Computed values

[r2SCAN molecular dynamics] GaP (space group F-43m, No. 216), P PKA, T = 0 K, 144 atoms, CN = 4 (Ga), initial velocity along [0.17 -1 0.01], 48° off the PKA→bonded neighbor vector, impact parameter b = 1.6 Å to Ga 4.2 Å ahead: peak kinetic energy of any non-PKA atom (6.91 eV recoil) = 1.0 eV, peak kinetic energy of any non-PKA atom (9.95 eV recoil) = 1.6 eV, peak kinetic energy of any non-PKA atom (11.9 eV recoil) = 1.5 eV, peak kinetic energy of any non-PKA atom (14.3 eV recoil) = 1.5 eV, peak kinetic energy of any non-PKA atom (15.7 eV recoil) = 2.3 eV, peak kinetic energy of any non-PKA atom (17.2 eV recoil) = 1.8 eV
[RPBE//r2SCAN+rVV10] F-covered Ta(110) (3.3 F atoms per nm² on the terrace), etch step *TaF + *F → TaF2(g) (the Ta is an adatom, and takes F from the terrace), surface area of 1.23 nm² per cell (remark: not checked against measurements; the open-shell product is less sure): desorption energy (E_des) of the gas-phase product = 3.59 eV, desorption energy of the gaseous product from its lowest adsorbed form found = 4.14 eV
[r²SCAN] amorphous indium-zinc oxide (1:2 In:Zn), O atom (bonded to 1 In and 3 Zn; 3.17 Å from the defect) at an O vacancy holding one H (charge +1; as H on metal; the missing O was bonded to 2 In and 1 Zn; nearest metals Zn at 1.8 Å, In at 2.0 Å, In at 2.3 Å, In at 3.2 Å and Zn at 3.5 Å) (remark: not checked against measurements; a learned potential made the glass; without the cell's charged background, about 0.2 eV higher per unit of positive charge; with the core hole its sign may differ): initial-state chemical shift of the O 1s binding energy from its mean in the defect-free film = -0.14 eV, initial-state contribution to the O 1s binding energy shift, referenced to the same atom with no defect present = -0.01 eV
[rev-vdW-DF2] adsorbate-free Ru(0001), band of the symmetric B-Cl stretch of Cl bonded to B and Ru (mixed with the Ru-B stretch of B bonded to two Cl and three Ru; one mode per cell) at the reacting site after the step BCl3 → BCl2* + Cl*, in-plane cell area of 1.0 nm² (remark: not checked against measurements; the product may have lower forms): infrared intensity I_⊥ (per cell, field perpendicular to the surface plane) = 2.2 km/mol